DFT results

Q: What does HSE06 with r²SCAN's spin-orbit shift give for CH on PtO2 (remark: unreliable, as it has next to no gap)?
A: The computed E_g(PtO2) is 3.43 eV and the computed E_g(CH) is 4.32 eV.

Q: What does r²SCAN+rVV10 give for a TiRe(100)/bcc W(100) stack, coincidence cell 4?
A: The ideal work of separation is 10.3 J m⁻², the minimum interfacial distance is 2.68 angstrom and the work function difference (TiRe minus W) is 0.0407 eV.

Task: estimate the r2SCAN meta-GGA result for Zn3SeS2 (space group Cc).
Answer: net magnetic moment μ 0.00 μB/atom

Q: What does a dielectric-dependent hybrid with spin–orbit coupling give for the β-In0.25Ga1.75O3/β-In0.5Ga1.5O3 interface (substrate: β-Al0.75In0.5Ga0.75O3(001))?
A: The conduction band step from β-In0.25Ga1.75O3 to β-In0.5Ga1.5O3 is -0.124 eV, the computed E_g(β-In0.25Ga1.75O3) is 4.74 eV and the computed E_g(β-In0.5Ga1.5O3) is 4.56 eV.

Task: estimate the r²SCAN+rVV10 result for a PdCu3(110)/Bi12SiO20(110) stack (remark: this method failed a lab check: work of separation).
Answer: ideal work of separation 1.21 J m⁻²

Task: estimate the r2SCAN meta-GGA result for Ni2HfSb (space group P6_3/mmc, no. 194).
Answer: ΔH_f -0.54 eV per atom

Q: What does r²SCAN+rVV10 give for I4mm BaSrTi2O6(110) [perovskite (100)] on Pm-3m PbTiO3(100)?
A: The ideal work of separation is 2.66 J m⁻², the minimum interfacial distance is 1.98 angstrom and the interface dipole potential is -2.85 eV.

Task: estimate the r²SCAN+rVV10 with HSE06 band edges result for R-3m KLaTe2(10-14) on I-42m Cu2ZnGeSe4(101).
Answer: valence band step from Cu2ZnGeSe4 to KLaTe2 -0.456 eV and conduction band step from Cu2ZnGeSe4 to KLaTe2 0.707 eV